Computed values

C3HfTa2 in Immm, (010) face, 6.7 Å film
functional: DFT-PBEsol
calculated band-gap energy: 0.00 eV